Crystal; Case; Method; Remark; Quadrupole coupling C_Q of ¹⁷O [MHz]; Field-gradient asymmetry η
low-density amorphous structure of InGaZnO4 at 4.75 grams per cubic centimetre; O atom (bonded to 1 In and 2 Zn at 1.91 to 2.08 Å), pristine, quenched model 8; r2SCAN; "such values missed their lab check; a learned potential made the glass"; 6.05; 0.41